First-principles data

| formula | symmetry | system | method | refractive index at 589 nm (for photon energies below the direct gap) | birefringence at 589 nm (if below the direct band gap) |
|---|---|---|---|---|---|
| SrCu2GeS4 | P3221 | gap: HSE06, wavelength: 589, thickness: 500 | r2SCAN with independent particles and HSE06's gap, at 589 nm | 2.67 | 0.014 |
| magnesium oxide (MgO) | - | gap: G0W0, wavelength: 589, thickness: 500 | r2SCAN with independent particles and G0W0's gap, at 589 nm | 1.64 | 0.000 |
| zircon scandium vanadate | - | gap: G0W0, wavelength: 589, thickness: 500 | r2SCAN with independent particles and G0W0's gap, at 589 nm | 2.16 | 0.169 |
| tetragonal LiMgGaF6 | P42nm, no. 102 | gap: HSE06, wavelength: 589, thickness: 500 | r2SCAN+rVV10 with independent particles and HSE06's gap, at 589 nm | 1.42 | 0.019 |